Simulation summary

According to r2SCAN, a V3B2 contact to CdTe(110) has an energy per unit interface area of 2.13 J m⁻².

According to r²SCAN with HSE06's opening, amorphous SiO2/largely crystalline HfO2 with an oxide layer of 50% C and 50% Y (remark: a learned potential made the glass) has a calculated slab band gap of 5.016 eV.

At the r²SCAN+rVV10 level, the Pb(111)/Ta2O5(110) (B-type pentoxide type) interface (remark: this method failed a lab check: a work of adhesion's change between two substrates) shows a W_sep of 0.56 J m⁻², a work of adhesion (lesser of the work of separation and twice the metal surface energy) of 0.56 J m⁻² and a contact angle (CA) of 78 degrees.

At the r²SCAN with hybrid band edges level, the a-Hf0.6Al0.4O1.8/AlGaAs2 interface (remark: a learned potential made the glass; this method failed its lab check) shows a CBO (Hf0.6Al0.4O1.8 relative to AlGaAs2) of 1.613 eV and a VBO (barrier for holes) of 3.233 eV.